DFT results

| crystal | symmetry | theory | result | measured |
|---|---|---|---|---|
| HoBeSi | P6_3/mmc, #194 | DFT-r2SCAN | formation energy per atom -0.7 eV per atom | - |
| BaZnSn3 | I4mm, #107 | DFT-PBEsol | electrical resistivity of a square nanowire 8 nm wide at 300 K 23.8 micro-ohm cm | - |
| Pd2AgH3 | Immm, #71 | DFT-r2SCAN | net spin moment 0.0 μ_B/atom | - |
| cubic Laves phase CaPt2 | - | DFT-r2SCAN | logarithmic moment ω_log of the Eliashberg spectral function at the r2SCAN level 11.2 meV; defect-free London length λL 49 nm; intrinsic coherence length ξ0 from r²SCAN 562 nm; twice the first moment of the Eliashberg function α²F(ω) in r2SCAN 78 meV² | - |
| K2BaGa9 | I-4m2, #119 | DFT-PBEsol | net spin moment 0.0 μ_B/atom | - |
| rock salt NiO | - | r²SCAN+U | calculated density 6.78 g/cc; formation energy with respect to competing phases -98 meV atom⁻¹ | density 6.809 g/cm³ (bunsenite, X-ray density) |
| Na2UO4 | Cmmm, #65 | r²SCAN, of the electrons alone, at long wavelengths | refr. index 1.755; optical anisotropy Δn 0.545 | - |
| LiCd2BrCl4 | P-3m1 | r²SCAN+D4 | lowest zone-centre optical mode frequency 12 cm⁻¹; highest phonon frequency at Γ with the non-analytical term correction 435 cm⁻¹; smallest eigenvalue of the total (electronic + ionic) static dielectric tensor 4.40 | - |
| Li2MgSnTe4 | Pmn2_1, #31 | r²SCAN+rVV10 | formation energy per atom -0.8 eV per atom | - |
| Ca2Pd2Cd | Immm | DFT-r2SCAN | calculated density 5.95 g/cc; formation energy with respect to competing phases -37 meV atom⁻¹; cohesive energy of the solid 3.36 eV per atom; DOS(EF) 0.40 per eV per atom | - |
| TlBaLaCl6 | P-6, #174 | r²SCAN+rVV10 | calculated density 4.73 g/cc; cohesive energy of the solid 4.43 eV per atom | - |
| CaPtGe3 | I4mm, #107 | DFT-r2SCAN | net spin moment 0.0 μ_B/atom | - |
| SnTe | R-3m, #166 | vdW-DF-cx | formation energy per atom -0.2 eV per atom | SnTe (cubic, Fm-3m): formation enthalpy -61 kJ/mol |
| CsBrCl2 | R-3m | r²SCAN, of the electrons alone, at long wavelengths | optical anisotropy Δn 0.576; refr. index 1.819 | - |
| AgMoO2(AsO4) | Pnma | r²SCAN with independent particles and HSE06's gap, at long wavelengths | Δn(ω→0) in the IPA 0.189; independent-particle refractive index in the long-wavelength limit 2.05 | - |
| CaCoGe2 | Cmcm | isotropic Eliashberg theory in PBEsol | superconducting Tc within the isotropic approximation to Eliashberg theory 2.5 K | - |